Mn3FeGa4 (P4/mmm) by r²SCAN -> bulk modulus 111 GPa
cubic LiSbF6 (lithium hexafluoroantimonate) (No. 225) by r2SCAN+rVV10 -> net moment 0.00 μB per atom